DFT results

Crystal & Symmetry & Functional & Remark & Pugh's ratio B/G & vl [km/s] & Transverse acoustic velocity [km/s] & Mean sound velocity vm [km/s] & Debye temperature θD [K] & Minimum lattice thermal conductivity [W m⁻¹ K⁻¹] \\
\hline
tetragonal CaPdGaGe2 & I4mm, #107 & r²SCAN & metallic, and in good metals electrons carry most of the heat & 3.30 & 4.32 & 2.01 & 2.26 & 249 & 0.64 \\
orthorhombic Pt5Zn2Ge & Pbam, #55 & r²SCAN & metallic, and in good metals electrons carry most of the heat & 3.05 & 4.27 & 2.04 & 2.29 & 279 & 0.78 \\